cubic ordered LiMg0.5Cd0.5 in No. 225 was studied in PBEsol, where its calculated energy gap equals 0.00 eV. tetragonal ScZrTi2P2 in No. 107 was studied in rev-vdW-DF2, where its calculated energy gap equals 0.00 eV. Within PBEsol, monoclinic Mg2HfTiN4 in No. 10 (under uniaxial strain of +0.5% in the [001] direction) is found to have a calculated energy gap of 0.61 eV. monoclinic Nb4Cu in No. 12 was studied in r2SCAN, where its calculated energy gap equals 0.00 eV.